Computed values

| compound | symmetry | system | method | result |
|---|---|---|---|---|
| BaS3 | Aea2 | uniaxially strained by +1.2% along [010] | OFR2 | E(ε) − E(0) 0.364 meV atom⁻¹; uniaxial stress σ (positive in tension) 0.394 GPa |
| AgInTe2O8 | C2/m | -1.5% biaxial strain in the (001) plane | PBEsol | E(ε) − E(0) 1.553 meV atom⁻¹; mean in-plane stress σ_∥ (positive = tensile) -1.022 GPa |
| Cu2ZnSnS4 | I-4 | +2.4% biaxial strain in the (001) plane | PET-OMAD-S (machine-learned potential) | E(ε) − E(0) 4.923 meV atom⁻¹; mean in-plane stress σ_∥ (positive = tensile) 1.674 GPa |
| Ag8SF6 | R-3 | under biaxial strain of +1.5% in the (10-10) plane, other dimensions fixed | r²SCAN | E(ε) − E(0) 3.154 meV atom⁻¹; mean in-plane stress σ_∥ (positive = tensile) 2.039 GPa |
| ordered Mg0.2Zn0.8Se0.2Te0.8 | Imm2 | uniaxially strained by -2.4% along [001] | LDA | E(ε) − E(0) 2.015 meV atom⁻¹; uniaxial stress σ (positive in tension) -0.950 GPa |
| Mg2PN3 | Cmc21 | +1% uniaxial strain along [001] | r²SCAN | E(ε) − E(0) 0.505 meV atom⁻¹; uniaxial stress σ (positive in tension) 1.500 GPa |
| zincblende MgSe | - | under biaxial strain of +3% in the (001) plane, other dimensions fixed | LDA | E(ε) − E(0) 14.18 meV atom⁻¹; mean in-plane stress σ_∥ (positive = tensile) 2.881 GPa |
| InGeGaTe3 | I4mm | under biaxial strain of +2% in the (100) plane, other dimensions fixed | r²SCAN+SOC | E(ε) − E(0) 5.517 meV atom⁻¹; mean in-plane stress σ_∥ (positive = tensile) 1.511 GPa |
| ordered Ga0.2Al0.8P | I-4 | under biaxial strain of +1% in the (110) plane, other dimensions fixed | PET-MAD-S 1.6 (machine-learned potential) | E(ε) − E(0) 2.321 meV atom⁻¹; mean in-plane stress σ_∥ (positive = tensile) 1.804 GPa |
| Cs2BaCd2Se4 | C2/m | uniaxial ε_[100] = +3.6%, ε_⊥ = 0 | PBEsol | E(ε) − E(0) 5.667 meV atom⁻¹; uniaxial stress σ (positive in tension) 1.410 GPa |
| In5Ga2P5As2 | R3m | (0001) plane strained biaxially by +0.75% | r²SCAN | E(ε) − E(0) 1.259 meV atom⁻¹; mean in-plane stress σ_∥ (positive = tensile) 1.066 GPa |
| SnSi5 | P3m1 | (0001) plane strained biaxially by +1.5% | PBEsol | E(ε) − E(0) 5.255 meV atom⁻¹; mean in-plane stress σ_∥ (positive = tensile) 2.568 GPa |
| Ag3VTe4 | P-43m | (110) plane strained biaxially by +2% | PBEsol | E(ε) − E(0) 2.470 meV atom⁻¹; mean in-plane stress σ_∥ (positive = tensile) 0.640 GPa |
| Ga2AlNP2 | Imm2 | under biaxial strain of -3% in the (001) plane, other dimensions fixed | LDA | E(ε) − E(0) 26.57 meV atom⁻¹; mean in-plane stress σ_∥ (positive = tensile) -9.179 GPa |
| HfAuAl | F-43m | (001) plane strained biaxially by +0.5% | r²SCAN | E(ε) − E(0) 0.650 meV atom⁻¹; mean in-plane stress σ_∥ (positive = tensile) 1.035 GPa |
| SrCu2SiS3Se | P1 | (001) plane strained biaxially by +1.6% | r²SCAN | E(ε) − E(0) 4.253 meV atom⁻¹; mean in-plane stress σ_∥ (positive = tensile) 1.988 GPa |
| NbPO5 | P4/nmm | -0.8% biaxial strain in the (100) plane | PBEsol | E(ε) − E(0) 1.224 meV atom⁻¹; mean in-plane stress σ_∥ (positive = tensile) -2.075 GPa |
| Mg3ZnSi2O8 | Cm | +1% uniaxial strain along [001] | MACE-MPA-0 (machine-learned potential) | E(ε) − E(0) 0.775 meV atom⁻¹; uniaxial stress σ (positive in tension) 2.716 GPa |
| Mg3Pb4S7 | R-3m | +2.25% uniaxial strain along [0001] | PET-MAD-S 1.6 (machine-learned potential) | E(ε) − E(0) 3.162 meV atom⁻¹; uniaxial stress σ (positive in tension) 2.033 GPa |
| Zn2Cd3SSe4 | Imm2 | +1.5% biaxial strain in the (001) plane, other dimensions held | PBEsol | E(ε) − E(0) 4.221 meV atom⁻¹; mean in-plane stress σ_∥ (positive = tensile) 1.747 GPa |
| epsilon-Co3N | - | under biaxial strain of -2.25% in the (11-20) plane, other dimensions fixed | PET-OMat-S (machine-learned potential) | E(ε) − E(0) 15.07 meV atom⁻¹; mean in-plane stress σ_∥ (positive = tensile) -11.86 GPa |
| ZrNb2ReS8 | P3m1 | (0001) plane strained biaxially by -0.8% | rVV10 | E(ε) − E(0) 1.885 meV atom⁻¹; mean in-plane stress σ_∥ (positive = tensile) -1.727 GPa |
| γ-H4NBr | P4/nmm | +1.5% uniaxial strain along [100] | PBEsol+D3 | E(ε) − E(0) 0.282 meV atom⁻¹; uniaxial stress σ (positive in tension) 0.609 GPa |
| Zn4OTe3 | P-43m | (001) plane strained biaxially by +1.5% | optB88-vdW | E(ε) − E(0) 1.966 meV atom⁻¹; mean in-plane stress σ_∥ (positive = tensile) 0.840 GPa |